Computed values

We ran transition-state theory on rev-vdW-DF2//r²SCAN+rVV10 on tetrakis(dimethylamido)hafnium adsorbed on a full inhibitor layer of dichlorodimethylsilane (bound by SiMe2Cl2 + H* → SiC2H6Cl* + HCl; 2.6 per nm²), less one molecule per cell, on amorphous Si3N4 surface with 4.3 NH2 nm⁻² and 4.3 NH nm⁻² (A = 1.16 nm² per cell) (remark: not checked against measurements; one patch of a glass that a learned potential made; the slab has a lower form; with estimated vibrations) and found that its Arrhenius desorption activation energy of the intact molecule at 250 °C is 0.66 eV, its log10 k_des (k_des in s⁻¹) for desorption of the intact molecule at 150 °C is 11.2 and its log10 k_des (k_des in s⁻¹) for desorption of the intact molecule at 250 °C is 12.8.

We ran GGA-PBEsol on the band of the Si-O stretch of OH bonded to Si (mixed with the motion of the slab's own bonds; the higher in wavenumber of 2 such; 5 modes per cell) on α-quartz SiO2(10-10) with 7.6 vicinal silanols per nm² (in-plane cell area of 1.3 nm²) (remark: not checked against measurements; rough, from few k-points) and found that its IIR per cell (in-plane, x + y) is 99 km/mol.

We ran r²SCAN+rVV10 on a C atom (in C2H5Zn; bonded to 3 H and C) of the adsorbed product of the step ZnEt2 → ZnEt* + Et* on clean Ru(0001) surface (coverage = 0.99/nm2) (remark: the product may have lower forms) and found that its shortest C–H bond length is 1.09 angstrom, its longest C–H bond is 1.10 angstrom, its d(C–C) is 1.53 angstrom and its z coordinate relative to the highest non-hydrogen atom of the slab without adsorbate is 4.2 angstrom.

When antipolar orthorhombic (Pbca) Hf0.5Zr0.5O2 with uncompensated vacancies on 1.56% of the O sites (stress-free, one quasi-random Hf16Zr16O63 cell) is calculated with r²SCAN+rVV10 (remark: not checked against measurements), the calculated energy gap (counting any defect levels) is 1.79 eV.

When an O atom (bonded to 2 In and 2 Zn at 1.98 to 2.25 Å) in amorphous In-Ga-Zn oxide (In:Ga:Zn = 4:2:3) (defect-free, quenched sample 6) is calculated with r²SCAN with semicore states (remark: such values missed their lab check; a learned potential made the glass), the C_Q(¹⁷O) is 2.48 MHz.

When the reaction Ti(CH3CH(CH3)O)4(NH3)* → Ti(CH3CH(CH3)OH)(CH3CH(CH3)O)3(NH2)* on N/Ti-terminated TiN(100) is calculated with r²SCAN+rVV10//rev-vdW-DF2 (remark: the same calculation in rev-vdW-DF2 missed its lab check; only an estimate, as no saddle converged), the activation energy from the adsorbed reactant is 1.38 eV.

When a Ga atom (bonded to 4 O; 3.36 Å from the defect) at an O vacancy holding one H (charge +1; as H on metal; the missing O was bonded to 1 In and 2 Ga; nearest metals Ga at 2.1 Å, Ga at 2.5 Å, In at 3.1 Å, Ga at 3.2 Å and Ga at 3.6 Å) in amorphous indium gallium oxide with an atomic In:Ga ratio of 2:1 is calculated with r²SCAN (remark: such values missed their lab check; a learned potential made the glass; the sign means little, as η is near 1), the C_Q (e²qQ/h) of ⁷¹Ga is 17.2 MHz and the EFG asymmetry parameter η is 0.95.

When (Zn, Zr)-codoped w-AlN with Zn on 25% and Zr on 25% of cation sites (stress-free, one Al24Zn12Zr12N48 SQS, most favourable unconstrained ferroelectric reversal path identified in a cell of 48 f.u.) is calculated with LDA (remark: not checked against measurements), the ferroelectric switching energy barrier is 59.9 meV per formula unit.

When host O atom near the interface of a-HfO2 on a-InGa3Zn2O8 (2.0 Å into the amorphous HfO2 from interface 1, total charge +1, reaction: O-H → H on another O, sought towards the channel's middle) is calculated with HISS (remark: one path at one site in one model; the reactants have a lower arrangement; not checked against measurements), the forward reaction barrier is 0.39 eV.

We ran rev-vdW-DF2 on adsorbed cyclo[CH2CH2CH2CHCH] on the Si-terminated Mo5Si3(110) surface (remark: this method missed its lab check on binding energies) and found that its ΔG_ads (harmonic approximation, 200 °C, 10 Pa) is -0.15 eV, its ΔG_ads (harmonic approximation, 300 °C, 10 Pa) is 0.14 eV and its ΔG_ads (harmonic approximation, 400 °C, 10 Pa) is 0.42 eV.

We ran PBE0-D3(BJ) on the gas-phase reaction SbMe2(iPr) → SbMe2 + iPr and found that its Sb-C internuclear distance to the outgoing ligand in the undissociated reactant is 2.180 angstrom, its summed Wiberg-Mayer bond order to the departing ligand is 0.90, its relaxed force constant of the breaking bond is 191 N/m, its q_Bader(LG), reactant (LG = leaving group) is -0.33 e and its De (frozen fragment geometries) is 257 kJ/mol.

We ran r²SCAN on an O atom (neighbours Zn at 1.96 Å (which has 4 O), Zn at 1.97 Å (4 O), Zn at 2.03 Å (3 O), Zn at 2.07 Å (4 O); 5.45 Å from the defect) at an O vacancy holding one H (charge 0; as H on metal; the missing O was bonded to 1 Ga and 2 Zn; nearest metals Ga at 1.6 Å, Zn at 2.1 Å, Zn at 2.9 Å, Zn at 3.1 Å and Zn at 3.5 Å) in amorphous Ga-Zn oxide (Ga:Zn = 1:5) (remark: not checked against measurements; a learned potential made the glass; this form is never the stable one in HSE06) and found that its ¹⁷O isotropic hfcc is -50.4 MHz, its principal value of A(¹⁷O) with the smallest magnitude is -41.5 MHz, its intermediate-magnitude principal value of the ¹⁷O hyperfine tensor is -41.7 MHz and its largest-magnitude principal component of the oxygen-17 hyperfine interaction is -67.8 MHz.